Computed values

r²SCAN predicts that a missing tungsten atom complexed with carbon at the sulfur position in 2H-WS2 (2H, lattice at experimental values, defect charge -2, symmetry C1) has a mean C–S distance (defect C to 2 S neighbours) of 1.793 Å and a net μ_spin of 0 Bohr magnetons.